DFT results

| crystal | case | theory | remark | thermodynamic threshold (T = 0 K) [eV] |
|---|---|---|---|---|
| gas-phase dissociative ionization e⁻ + nPrNH2 → nPr⁺ (rearranged) + NH2 + 2 e⁻ | parent molecule: propylamine | CCSD(T)//ωB97X-D3(BJ) | - | 10.86 |
| gas-phase dissociative ionization e⁻ + GaMeF2 → GaMeF + F⁺ + 2 e⁻ | - | PBE0-D3(BJ)//ωB97X-D3(BJ) | not checked against measurements | 22.75 |
| electron-induced heterolytic cleavage BHBr → BBr⁺ + H⁻ in the gas phase | - | CCSD(T)//ωB97X-D3(BJ) | not checked against measurements | 11.66 |
| Al–F bond cleavage on electron attachment to gas-phase AlF giving F⁻ and neutral Al | - | r2SCAN-D4//ωB97X-D3(BJ) | not checked against measurements | 3.54 |
| electron-induced heterolytic cleavage SO(OH) → S(OH)⁺ + O⁻ in the gas phase | - | r2SCAN-D4//ωB97X-D3(BJ) | not checked against measurements | 12.97 |
| gas-phase dissociative electron attachment e⁻ + AsHPh → AsPh⁻ + H | - | ωB97M-V//ωB97X-D3(BJ) | not checked against measurements | 1.72 |
| gas-phase dissociative electron attachment e⁻ + PGMEA → CH3OCH2CH(O)CH3⁻ + CH3CO | parent molecule: 1-methoxy-2-propyl acetate | B2GP-PLYP-D3(BJ)//ωB97X-D3(BJ) | not checked against measurements | 2.25 |
| gas-phase dissociative electron attachment e⁻ + SnH3(NEt2) → SnH3⁻ + NEt2 | - | r2SCAN-D4//ωB97X-D3(BJ) | not checked against measurements | 0.38 |
| gas-phase ion-pair formation e⁻ + MoMe(CO) → Mo(CO)⁺ + CH3⁻ + e⁻ | - | r2SCAN-D4//ωB97X-D3(BJ) | not checked against measurements | 9.18 |
| Si(NCO)2⁺ + NCO + 2e⁻ channel in electron ionization of gas-phase Si(NCO)3 | - | CCSD(T)//ωB97X-D3(BJ) | not checked against measurements | 12.40 |
| gas-phase dissociative ionization e⁻ + Ta(NEt)F3 → TaF3⁺ + NEt + 2 e⁻ | - | B2GP-PLYP-D3(BJ)//ωB97X-D3(BJ) | not checked against measurements | 14.22 |
| electron-induced breakup of a free Mo(O)HCl molecule into structurally rearranged MoHCl⁺, a neutral oxygen atom and 2 outgoing electrons | - | B2GP-PLYP-D3(BJ)//ωB97X-D3(BJ) | not checked against measurements | 14.96 |
| ionizing collision of an electron with a free MoO2F molecule producing MoOF + O⁺ + 2e | - | ωB97M-V//ωB97X-D3(BJ) | not checked against measurements | 19.88 |
| gas-phase dissociative ionization e⁻ + CuCp(NCMe) → Cu(NCMe)⁺ + Cp + 2 e⁻ | NCMe: acetonitrile | B2GP-PLYP-D3(BJ)//ωB97X-D3(BJ) | not checked against measurements | 9.07 |
| electron-induced breakup of a free CH2FCHF molecule into structurally rearranged CH2FCH⁺, a neutral fluorine atom and 2 outgoing electrons | parent molecule: 1,2-difluoroethyl radical | PBE0-D3(BJ)//ωB97X-D3(BJ) | not checked against measurements | 12.14 |
| gas-phase dissociative electron attachment e⁻ + MoOCl(OMe) → MoOCl⁻ + OCH3 | - | r2SCAN-D4//ωB97X-D3(BJ) | not checked against measurements; a ground state's spin is unsure | 2.73 |